Computed values

dititanium nitride (#136), anti-rutile-type structure, in tension along [100], other stresses relaxed by DFT-r2SCAN => shortest Ti-N distance (among the unstrained crystal's neighbours, at the highest stress) 2.01 Å, longest Ti-N distance (among the unstrained crystal's neighbours, at the highest stress) 2.62 Å
ordered Hf0.5Zr0.5O2 (#7), Ti_Hf–La_Hf complex, an ordered alloy, in its lowest form at each charge by DFT-HSE06 (remark: not checked against measurements) => relaxation volume (charge -1, Fermi level at the valence band top) 11.5 Å³, relaxation volume (charge -1, Fermi level at the conduction band bottom) 9.8 Å³, slope of the formation energy with tensile biaxial strain in the (001) plane (charge -1, Fermi level at the valence band top) -206 meV/%, slope of the formation energy with tensile strain under uniaxial stress along [100] (charge -1, Fermi level at the valence band top) -62 meV/%
thermal ALD of ZrAl3 on Al-terminated D023-ZrAl3(110) from Zr(N(CH3)2)4, then Al(C2H5)3, doses: 10 Pa for 2 s then 100 Pa for 10 s, with 5 s purges by a mean-field microkinetic model on rev-vdW-DF2 (worse than guessing on published processes) (remark: this model missed its lab check; growth from the precursor alone may be false; the model has no sink for the precursor's carbon, so any that stays limits growth; saturation is unsure, as dense layers rebuild the surface; no growth of ZrAl3, with solid ZrN favoured; that may be false, as this functional puts deposition too far uphill) => net Al growth per cycle (100 °C) 0.00 atoms/nm², net Zr growth per cycle (100 °C) 0.00 atoms/nm²
otherwise adsorbate-free GaAs(110) surface, reaction CH3* + H* → CH4(g) (recombinative desorption) at two bonded surface atoms (Ga-CH3 and P-H), 1.35 nm² cell by transition-state theory on ωB97M-V//r²SCAN+rVV10 (remark: r2SCAN+rVV10 missed its lab check on barriers; a higher saddle may lie on the way) => log10 of the rate constant of crossing the barrier in s⁻¹ (400 °C) -2.2, log10 of the rate constant of crossing the barrier in s⁻¹ (550 °C) 0.6, log10 of the rate constant of crossing the barrier in s⁻¹ (700 °C) 2.6
wurtzite AlN with Y on 8.33% of the cation sites, (0001) film at -3% biaxial strain, one quasi-random Al44Y4N48 cell, uniform polarization reversal through the layered hexagonal structure by r²SCAN+rVV10 (remark: not checked against measurements) => energy of the reversed state relative to the start, with the dopants left in place 0.8 meV per formula unit
first intermediate in the aqueous cleavage of the Si-O bond of SiF3-OAl(OH)2(H2O) (a cluster model of a silicate of Al) by H3PO4, 3 further explicit waters, etchant at 1 mol/L, associative path; at this point: adduct by ωB97M-V/SMD//B3LYP-D4 => Si-O Wiberg bond order (bond to the leaving group) 0.80, intrinsic atomic orbital charge on the central Si 1.98 e, intrinsic atomic orbital charge on the leaving O -1.08 e
reaction Ti(N(CH3)2)2Cl2* → Ti(N(CH3)2)2Cl* + Cl* on Si-terminated C54-TiSi2(111) precovered with 8.8 Cl per nm², 1.36 nm² cell by RPBE//rev-vdW-DF2 (remark: the surface itself rearranges; the layer rearranges into a lower form than its reference; the barrier may be too high, as the path starts above the reactants' lowest state; the saddle has no imaginary mode on a rigid slab; counts from the reactant's rearranged layer; the top may be too high, as its layer is in a higher form than the reactant's; the search may have missed a lower arrangement of the layer; may include a further rebuilding of the surface; the reactant is unbound in this method, so this means little) => activation barrier from the adsorbed reactant 3.28 eV
the reaction HfCp2* → Hf(cyclo[CCHCHCHCH])(Cp)* + H* on Si-terminated HfSi(210) (axes b < c < a) by RPBE//rev-vdW-DF2 => activation barrier from the adsorbed reactant 0.48 eV